Within evGW0@PBEsol, GeTiO₄ in Cc, monoclinic (remark: doubtful: the step to a band edge, which was taken from another method's bands, may not hold here) is found to have a theoretical energy gap of 7.19 eV.
Within r2SCAN, gallium niobate in F4̄3m, cubic is found to have a crystallographic density D_x of 2.512 g/cm3, a mean distance to the closest neighbouring atom of 1.820 Å, a length of lattice vector a of 8.431 Å and a ⟨d⟩ from the Ga site to its 4 NNs of 1.817 Å.